Relaxed structures from a DFT study of interstitial Ni at the threading edge (a-type) dislocation in GaN (P63mc)

They can include metastable forms and reference structures, such as a clean host or a free molecule. Learned potentials proposed many of the starting structures, and made any amorphous part.

The defect in the dipole's cell (Ga340N340Ni, charge -1, net moment 1 μB), relaxed in r2SCAN:
681
Lattice="27.1054 0 -0.0001 1.511 27.6512 -0.0001 0 0 10.3674" pbc="T T T"
Ga 12.821 1.771 0
Ga 26.247 1.759 0
Ga 2.556 1.946 0
Ga 9.425 1.955 0
Ga 4.12 4.739 0.001
Ga 7.867 4.755 0.002
Ga 17.978 9.811 0.001
Ga 21.073 9.781 0
Ga 14.913 9.936 0.001
Ga 24.159 9.856 0.001
Ga 27.192 10.04 0.001
Ga 11.897 10.121 0.002
Ga 16.492 12.686 0
Ga 25.592 12.759 -0.001
Ga 13.498 12.884 0
Ga 1.448 13.046 -0.001
Ga 10.526 13.114 0.001
Ga 4.454 13.257 0
Ga 7.515 13.277 0.001
Ga 12.069 15.852 0.002
Ga 2.907 15.963 0.001
Ga 5.973 16.047 0.002
Ga 9.043 16.006 0.003
Ga 13.653 18.599 0
Ga 1.316 18.678 0
Ga 10.601 18.743 0.003
Ga 4.398 18.792 0.003
Ga 7.506 18.813 0.003
Ga 15.368 21.313 0.001
Ga 26.703 21.363 0.001
Ga 2.735 21.502 0.001
Ga 9.094 21.55 0.002
Ga 12.255 21.46 0.002
Ga 5.912 21.566 0.002
Ga 17.45 23.919 0.005
Ga 24.621 23.942 0.004
Ga 14.09 24.102 0
Ga 28 24.128 0
Ga 10.784 24.244 0
Ga 4.219 24.261 0
Ga 7.505 24.299 0
Ga 15.932 26.669 0.001
Ga 26.149 26.676 0.001
Ga 2.454 26.86 0.001
Ga 12.541 26.853 0.001
Ga 5.838 27.009 -0.001
Ga 9.171 27.007 -0.001
Ga 21.027 20.877 0.146
N 17.979 9.819 1.946
N 21.076 9.786 1.945
N 24.166 9.863 1.945
N 14.908 9.95 1.949
N 11.879 10.138 1.947
N 27.208 10.052 1.944
N 3.035 10.371 1.925
N 8.943 10.412 1.926
N 5.989 10.645 1.902
N 19.526 12.571 1.935
N 22.572 12.593 1.934
N 16.502 12.704 1.942
N 25.582 12.776 1.939
N 13.507 12.907 1.945
N 1.438 13.06 1.937
N 10.532 13.127 1.94
N 4.439 13.286 1.931
N 7.527 13.307 1.932
N 21.036 15.307 1.908
N 18.042 15.435 1.931
N 24.026 15.48 1.93
N 15.074 15.675 1.942
N 26.983 15.775 1.939
N 12.081 15.872 1.944
N 2.893 15.983 1.94
N 9.055 16.025 1.942
N 5.972 16.062 1.942
N 19.577 18.107 1.909
N 22.482 18.127 1.907
N 16.67 18.433 1.935
N 25.386 18.493 1.932
N 13.662 18.617 1.944
N 1.306 18.693 1.942
N 4.395 18.8 1.946
N 7.51 18.82 1.948
N 10.61 18.755 1.947
N 19.521 1.516 1.964
N 16.194 1.577 1.967
N 22.856 1.566 1.967
N 12.814 1.75 1.965
N 26.254 1.732 1.965
N 2.563 1.921 1.967
N 9.418 1.934 1.968
N 5.994 2.099 1.974
N 17.885 4.272 1.961
N 21.162 4.259 1.96
N 24.468 4.334 1.962
N 14.591 4.367 1.962
N 0.728 4.5 1.964
N 11.244 4.536 1.965
N 4.167 4.713 1.972
N 7.818 4.73 1.974
N 19.525 7.01 1.954
N 22.729 7.032 1.954
N 16.327 7.072 1.956
N 25.95 7.146 1.955
N 13.125 7.208 1.957
N 2.09 7.361 1.953
N 9.894 7.41 1.955
N 5.212 7.794 1.953
N 6.78 7.804 1.954
N 18.494 21.15 1.952
N 23.558 21.174 1.951
N 15.422 21.307 1.956
N 26.648 21.351 1.955
N 2.718 21.493 1.954
N 9.1 21.545 1.954
N 12.274 21.456 1.954
N 5.91 21.559 1.954
N 21.03 23.57 2.036
N 17.471 23.886 1.973
N 24.599 23.903 1.973
N 14.101 24.075 1.962
N 27.991 24.096 1.961
N 4.216 24.238 1.96
N 10.789 24.225 1.961
N 7.506 24.282 1.961
N 19.345 26.435 1.973
N 22.719 26.435 1.973
N 15.924 26.64 1.966
N 26.157 26.641 1.966
N 2.456 26.828 1.964
N 12.54 26.826 1.964
N 5.835 26.983 1.966
N 9.174 26.982 1.966
Ga 19.841 19.929 2.455
Ga 22.216 19.948 2.455
Ga 17.855 0.64 2.588
Ga 21.188 0.64 2.588
Ga 14.472 0.824 2.593
Ga 24.585 0.822 2.593
Ga 0.89 1.01 2.594
Ga 11.082 1.011 2.594
Ga 4.309 1.183 2.592
Ga 7.679 1.183 2.592
Ga 16.223 3.423 2.592
Ga 19.521 3.36 2.591
Ga 22.826 3.409 2.592
Ga 12.885 3.587 2.593
Ga 26.181 3.566 2.593
Ga 2.48 3.758 2.598
Ga 9.501 3.773 2.598
Ga 5.995 3.974 2.598
Ga 17.912 6.113 2.593
Ga 21.133 6.099 2.592
Ga 14.692 6.21 2.593
Ga 24.368 6.173 2.592
Ga 0.523 6.333 2.592
Ga 11.453 6.375 2.592
Ga 3.815 6.533 2.594
Ga 8.177 6.553 2.595
Ga 19.521 8.848 2.594
Ga 16.406 8.913 2.595
Ga 22.646 8.87 2.594
Ga 25.752 8.981 2.596
Ga 13.328 9.051 2.597
Ga 1.697 9.185 2.598
Ga 10.293 9.241 2.598
Ga 4.611 9.549 2.592
Ga 7.378 9.565 2.592
Ga 21.057 11.616 2.591
Ga 17.982 11.652 2.593
Ga 24.127 11.696 2.592
Ga 14.947 11.794 2.595
Ga 27.15 11.895 2.593
Ga 11.946 11.989 2.594
Ga 3.008 12.191 2.593
Ga 8.973 12.233 2.594
Ga 5.989 12.4 2.594
Ga 19.513 14.39 2.585
Ga 22.573 14.411 2.584
Ga 16.496 14.539 2.591
Ga 25.584 14.609 2.59
Ga 13.518 14.756 2.592
Ga 1.444 14.891 2.592
Ga 10.526 14.96 2.594
Ga 4.45 15.09 2.595
Ga 7.507 15.111 2.596
Ga 21.036 17.094 2.576
Ga 18.044 17.257 2.583
Ga 24.026 17.301 2.582
Ga 15.11 17.525 2.588
Ga 26.956 17.614 2.588
Ga 12.099 17.71 2.593
Ga 2.876 17.807 2.594
Ga 9.046 17.849 2.595
Ga 5.957 17.884 2.595
Ga 16.905 20.26 2.608
Ga 25.159 20.313 2.607
Ga 1.166 20.519 2.594
Ga 13.807 20.452 2.594
Ga 4.33 20.628 2.593
Ga 7.503 20.65 2.593
Ga 10.667 20.587 2.593
Ga 19.155 22.92 2.575
Ga 22.909 22.939 2.575
Ga 15.732 23.128 2.585
Ga 26.347 23.168 2.585
Ga 2.584 23.322 2.589
Ga 12.41 23.288 2.589
Ga 5.871 23.393 2.591
Ga 9.136 23.38 2.591
Ga 21.031 25.471 2.56
Ga 17.592 25.714 2.591
Ga 24.479 25.727 2.591
Ga 14.194 25.905 2.592
Ga 27.897 25.922 2.592
Ga 4.174 26.076 2.591
Ga 7.505 26.124 2.591
Ga 10.829 26.064 2.591
N 20.233 19.887 4.441
N 21.825 19.899 4.441
N 17.915 6.121 4.547
N 21.127 6.109 4.546
N 14.715 6.212 4.546
N 24.345 6.181 4.545
N 0.443 6.327 4.542
N 11.537 6.363 4.543
N 3.559 6.493 4.522
N 8.439 6.511 4.523
N 19.518 8.843 4.539
N 16.408 8.904 4.539
N 22.641 8.864 4.538
N 13.344 9.037 4.539
N 25.737 8.971 4.536
N 1.659 9.167 4.533
N 10.334 9.219 4.535
N 4.539 9.535 4.503
N 7.453 9.551 4.504
N 17.972 11.636 4.532
N 21.056 11.602 4.531
N 24.136 11.68 4.531
N 14.94 11.779 4.536
N 27.155 11.88 4.533
N 11.942 11.969 4.537
N 3.005 12.186 4.524
N 8.979 12.226 4.526
N 5.99 12.364 4.513
N 19.504 14.363 4.518
N 22.584 14.385 4.518
N 16.492 14.528 4.529
N 25.59 14.6 4.528
N 13.511 14.737 4.536
N 1.45 14.881 4.53
N 10.518 14.947 4.534
N 4.457 15.073 4.529
N 7.5 15.094 4.53
N 21.038 17.038 4.493
N 18.078 17.256 4.512
N 23.995 17.302 4.511
N 15.129 17.508 4.533
N 26.939 17.603 4.531
N 12.104 17.698 4.539
N 2.87 17.797 4.536
N 9.043 17.838 4.538
N 5.954 17.876 4.537
N 13.865 20.443 4.548
N 28.216 20.514 4.547
N 4.312 20.628 4.546
N 7.501 20.649 4.546
N 10.682 20.583 4.547
N 17.847 0.681 4.559
N 21.196 0.682 4.559
N 14.468 0.851 4.557
N 24.589 0.854 4.557
N 0.89 1.039 4.558
N 11.082 1.036 4.558
N 4.314 1.216 4.562
N 7.673 1.214 4.562
N 16.221 3.445 4.554
N 19.52 3.384 4.554
N 22.827 3.435 4.554
N 12.891 3.604 4.554
N 26.175 3.588 4.554
N 2.468 3.773 4.561
N 9.513 3.785 4.562
N 5.995 4.035 4.574
N 17.083 20.243 4.553
N 24.984 20.299 4.552
N 19.174 22.936 4.568
N 22.892 22.958 4.567
N 15.748 23.131 4.552
N 26.331 23.175 4.551
N 2.576 23.334 4.551
N 12.417 23.296 4.552
N 5.869 23.404 4.551
N 9.136 23.389 4.551
N 21.032 25.558 4.566
N 17.59 25.739 4.56
N 24.481 25.757 4.559
N 14.193 25.925 4.556
N 27.897 25.948 4.556
N 4.178 26.1 4.556
N 7.505 26.143 4.555
N 10.825 26.085 4.557
Ga 4.884 7.712 5.088
Ga 7.11 7.726 5.089
Ga 19.521 1.533 5.184
Ga 16.196 1.597 5.184
Ga 22.853 1.589 5.184
Ga 12.822 1.767 5.184
Ga 26.245 1.755 5.184
Ga 2.554 1.942 5.184
Ga 9.427 1.951 5.184
Ga 5.995 2.129 5.181
Ga 17.886 4.281 5.182
Ga 21.159 4.27 5.182
Ga 24.458 4.349 5.181
Ga 14.6 4.377 5.181
Ga 0.705 4.511 5.179
Ga 11.268 4.543 5.179
Ga 4.119 4.738 5.185
Ga 7.868 4.754 5.186
Ga 19.523 7.011 5.182
Ga 22.715 7.034 5.182
Ga 16.34 7.071 5.182
Ga 25.904 7.146 5.18
Ga 13.173 7.204 5.18
Ga 1.942 7.352 5.181
Ga 10.045 7.397 5.181
Ga 17.977 9.81 5.185
Ga 21.073 9.779 5.184
Ga 14.914 9.941 5.185
Ga 24.161 9.856 5.185
Ga 27.191 10.045 5.185
Ga 11.898 10.124 5.186
Ga 3.011 10.371 5.181
Ga 8.97 10.41 5.181
Ga 5.99 10.569 5.17
Ga 19.52 12.557 5.184
Ga 22.577 12.58 5.183
Ga 16.498 12.696 5.183
Ga 25.586 12.769 5.183
Ga 13.501 12.89 5.184
Ga 1.444 13.053 5.183
Ga 10.527 13.116 5.185
Ga 4.452 13.259 5.184
Ga 7.515 13.279 5.185
Ga 21.038 15.28 5.185
Ga 18.051 15.434 5.179
Ga 24.019 15.479 5.179
Ga 15.072 15.66 5.183
Ga 26.987 15.765 5.182
Ga 12.076 15.856 5.186
Ga 2.9 15.968 5.186
Ga 5.971 16.049 5.186
Ga 9.045 16.008 5.187
Ga 19.642 18.124 5.168
Ga 22.42 18.144 5.168
Ga 16.713 18.412 5.188
Ga 25.347 18.475 5.188
Ga 13.685 18.601 5.187
Ga 1.286 18.68 5.187
Ga 10.614 18.744 5.188
Ga 4.386 18.793 5.187
Ga 7.506 18.813 5.187
Ga 18.811 21.122 5.18
Ga 23.249 21.147 5.179
Ga 15.533 21.295 5.178
Ga 26.541 21.344 5.178
Ga 2.679 21.494 5.183
Ga 9.108 21.546 5.185
Ga 12.313 21.452 5.183
Ga 5.9 21.562 5.185
Ga 21.032 23.683 5.208
Ga 17.505 23.893 5.185
Ga 24.567 23.914 5.185
Ga 14.123 24.083 5.183
Ga 27.968 24.109 5.183
Ga 10.797 24.236 5.183
Ga 4.207 24.253 5.183
Ga 7.505 24.294 5.184
Ga 19.352 26.468 5.188
Ga 22.713 26.471 5.188
Ga 15.937 26.658 5.186
Ga 26.144 26.665 5.186
Ga 12.548 26.845 5.184
Ga 2.448 26.851 5.184
Ga 5.836 27.004 5.183
Ga 9.173 27.002 5.183
N 19.521 1.513 7.15
N 22.857 1.566 7.15
N 12.814 1.749 7.148
N 26.254 1.732 7.148
N 17.885 4.271 7.145
N 21.162 4.259 7.144
N 24.468 4.334 7.145
N 14.591 4.367 7.146
N 0.728 4.5 7.147
N 11.244 4.536 7.149
N 19.525 7.01 7.138
N 22.729 7.032 7.138
N 16.327 7.072 7.139
N 25.95 7.146 7.139
N 13.125 7.208 7.141
N 2.09 7.361 7.137
N 9.894 7.41 7.138
N 5.211 7.794 7.136
N 6.78 7.804 7.137
N 17.979 9.82 7.13
N 21.076 9.787 7.129
N 24.166 9.864 7.129
N 14.909 9.951 7.132
N 11.879 10.138 7.13
N 27.208 10.053 7.127
N 3.035 10.371 7.109
N 8.943 10.412 7.11
N 5.989 10.645 7.086
N 19.526 12.574 7.12
N 22.571 12.596 7.119
N 16.502 12.705 7.124
N 25.582 12.777 7.121
N 13.507 12.907 7.128
N 1.438 13.06 7.121
N 10.532 13.127 7.123
N 4.439 13.286 7.115
N 7.527 13.307 7.115
N 21.036 15.317 7.107
N 18.042 15.437 7.11
N 24.026 15.481 7.109
N 15.073 15.675 7.125
N 26.984 15.775 7.122
N 12.081 15.872 7.127
N 2.893 15.983 7.123
N 9.055 16.025 7.126
N 5.972 16.062 7.125
N 19.568 18.138 7.079
N 22.491 18.156 7.078
N 16.667 18.427 7.119
N 25.389 18.487 7.118
N 13.663 18.616 7.128
N 1.306 18.691 7.126
N 4.395 18.8 7.129
N 7.51 18.82 7.13
N 10.61 18.755 7.13
N 18.555 21.126 7.095
N 23.497 21.15 7.094
N 15.433 21.309 7.117
N 26.637 21.353 7.116
N 2.714 21.493 7.13
N 9.101 21.545 7.135
N 12.279 21.456 7.131
N 5.909 21.559 7.135
N 17.461 23.881 7.145
N 24.609 23.898 7.144
N 14.099 24.074 7.141
N 27.992 24.095 7.141
N 4.216 24.238 7.142
N 10.789 24.224 7.143
N 7.506 24.282 7.143
N 15.922 26.639 7.149
N 26.159 26.64 7.148
N 2.457 26.827 7.146
N 12.54 26.826 7.147
N 5.836 26.982 7.149
N 9.174 26.982 7.149
N 16.194 1.577 7.15
N 2.563 1.921 7.15
N 9.418 1.934 7.151
N 5.994 2.099 7.157
N 4.167 4.713 7.156
N 7.818 4.73 7.157
N 21.03 23.594 7.194
N 19.341 26.434 7.157
N 22.724 26.435 7.156
Ga 21.036 17.128 7.744
Ga 16.917 20.26 7.748
Ga 25.146 20.314 7.748
Ga 17.853 0.639 7.784
Ga 21.191 0.639 7.784
Ga 14.471 0.823 7.777
Ga 24.586 0.822 7.777
Ga 0.89 1.01 7.777
Ga 11.082 1.011 7.777
Ga 4.309 1.183 7.775
Ga 7.678 1.184 7.775
Ga 16.223 3.423 7.777
Ga 19.521 3.359 7.777
Ga 22.826 3.409 7.777
Ga 12.885 3.587 7.777
Ga 26.181 3.566 7.777
Ga 2.48 3.758 7.781
Ga 9.501 3.773 7.781
Ga 5.994 3.974 7.781
Ga 17.912 6.113 7.777
Ga 21.133 6.099 7.777
Ga 14.692 6.21 7.777
Ga 24.368 6.173 7.776
Ga 0.523 6.334 7.775
Ga 11.453 6.375 7.776
Ga 3.815 6.533 7.777
Ga 8.177 6.553 7.778
Ga 19.521 8.848 7.778
Ga 16.406 8.913 7.779
Ga 22.646 8.87 7.778
Ga 25.751 8.982 7.779
Ga 13.328 9.051 7.78
Ga 1.697 9.185 7.781
Ga 10.293 9.24 7.782
Ga 4.611 9.549 7.775
Ga 7.378 9.565 7.775
Ga 21.057 11.618 7.775
Ga 17.982 11.654 7.777
Ga 24.127 11.698 7.776
Ga 14.947 11.794 7.777
Ga 27.15 11.895 7.776
Ga 11.946 11.988 7.777
Ga 3.008 12.191 7.777
Ga 8.973 12.233 7.778
Ga 5.989 12.4 7.777
Ga 19.511 14.395 7.772
Ga 22.574 14.416 7.771
Ga 16.497 14.541 7.772
Ga 25.584 14.61 7.771
Ga 13.518 14.755 7.775
Ga 1.444 14.891 7.775
Ga 10.525 14.96 7.777
Ga 4.451 15.09 7.779
Ga 7.507 15.111 7.779
Ga 18.053 17.262 7.763
Ga 24.018 17.305 7.763
Ga 15.108 17.523 7.775
Ga 26.959 17.612 7.776
Ga 12.099 17.711 7.776
Ga 2.877 17.807 7.777
Ga 9.046 17.849 7.778
Ga 5.957 17.884 7.778
Ga 19.886 19.95 7.778
Ga 22.171 19.968 7.777
Ga 1.161 20.52 7.766
Ga 13.812 20.453 7.765
Ga 4.329 20.629 7.772
Ga 7.503 20.65 7.774
Ga 10.668 20.588 7.772
Ga 19.089 22.889 7.807
Ga 22.974 22.91 7.807
Ga 15.719 23.125 7.772
Ga 26.36 23.164 7.772
Ga 2.586 23.321 7.771
Ga 12.408 23.287 7.77
Ga 5.872 23.392 7.773
Ga 9.135 23.38 7.773
Ga 21.031 25.49 7.833
Ga 17.587 25.71 7.778
Ga 24.485 25.724 7.778
Ga 14.192 25.905 7.774
Ga 27.899 25.922 7.774
Ga 4.175 26.076 7.774
Ga 7.505 26.124 7.774
Ga 10.828 26.064 7.774
N 17.843 0.675 9.748
N 21.2 0.676 9.748
N 14.463 0.859 9.74
N 24.593 0.863 9.739
N 0.894 1.046 9.741
N 11.078 1.042 9.741
N 4.315 1.22 9.745
N 7.672 1.218 9.746
N 16.221 3.445 9.739
N 19.52 3.381 9.738
N 22.827 3.434 9.738
N 12.89 3.607 9.738
N 26.176 3.592 9.737
N 2.469 3.776 9.745
N 9.512 3.788 9.745
N 17.916 6.12 9.731
N 21.127 6.108 9.73
N 14.715 6.212 9.73
N 24.344 6.181 9.729
N 0.443 6.328 9.725
N 11.536 6.364 9.726
N 3.559 6.493 9.706
N 8.439 6.512 9.707
N 19.518 8.843 9.723
N 16.409 8.903 9.723
N 22.64 8.865 9.722
N 13.343 9.034 9.722
N 25.736 8.97 9.72
N 1.661 9.164 9.716
N 10.333 9.217 9.718
N 4.54 9.533 9.687
N 7.453 9.55 9.688
N 17.974 11.637 9.717
N 21.056 11.605 9.715
N 24.134 11.681 9.715
N 14.936 11.771 9.719
N 27.16 11.873 9.716
N 11.939 11.965 9.72
N 3.008 12.181 9.707
N 8.978 12.224 9.709
N 5.991 12.362 9.697
N 19.504 14.374 9.705
N 22.583 14.396 9.704
N 16.476 14.51 9.711
N 25.607 14.581 9.71
N 13.499 14.726 9.719
N 1.463 14.87 9.713
N 10.513 14.943 9.718
N 4.462 15.069 9.712
N 7.5 15.09 9.713
N 21.037 17.099 9.672
N 18.019 17.218 9.694
N 24.055 17.262 9.693
N 15.083 17.486 9.718
N 26.985 17.581 9.715
N 12.082 17.69 9.721
N 2.892 17.789 9.718
N 9.036 17.834 9.721
N 5.96 17.872 9.72
N 19.602 19.881 9.727
N 22.463 19.902 9.725
N 16.777 20.225 9.695
N 25.288 20.283 9.694
N 13.759 20.44 9.721
N 1.214 20.511 9.72
N 4.344 20.627 9.725
N 7.5 20.648 9.727
N 10.648 20.582 9.726
N 18.966 22.875 9.746
N 23.098 22.905 9.746
N 15.683 23.142 9.741
N 26.396 23.187 9.74
N 2.601 23.341 9.735
N 12.391 23.302 9.736
N 5.875 23.407 9.734
N 9.129 23.392 9.734
N 17.574 25.755 9.742
N 24.498 25.774 9.741
N 14.182 25.939 9.739
N 27.909 25.962 9.738
N 4.183 26.107 9.739
N 7.504 26.147 9.739
N 10.819 26.092 9.74
N 5.995 4.037 9.757
N 21.033 25.536 9.767
Ga 4.885 7.71 10.271
Ga 7.111 7.726 10.273
Ni 21.031 23.316 10.342
Ga 19.521 1.523 10.363
Ga 16.199 1.592 10.366
Ga 22.85 1.584 10.366
Ga 5.995 2.132 10.365
Ga 17.887 4.279 10.365
Ga 21.159 4.268 10.365
Ga 24.458 4.348 10.364
Ga 14.601 4.377 10.364
Ga 0.706 4.512 10.362
Ga 11.267 4.544 10.362
Ga 19.523 7.01 10.366
Ga 22.715 7.034 10.365
Ga 16.34 7.07 10.365
Ga 25.903 7.146 10.364
Ga 13.172 7.203 10.364
Ga 1.942 7.351 10.364
Ga 10.045 7.397 10.365
Ga 3.013 10.368 10.364
Ga 8.969 10.408 10.365
Ga 5.99 10.568 10.353
Ga 19.522 12.564 10.366
Ga 22.575 12.586 10.366
Ga 21.038 15.315 10.35
Ga 18.029 15.416 10.363
Ga 24.042 15.461 10.363
Ga 15.058 15.648 10.365
Ga 27 15.752 10.365
Ga 19.567 18.103 10.353
Ga 22.494 18.124 10.352
Ga 16.655 18.4 10.358
Ga 25.403 18.463 10.357
Ga 18.347 21.131 10.355
Ga 23.707 21.163 10.356
Ga 19.383 26.429 10.36
Ga 22.682 26.432 10.36
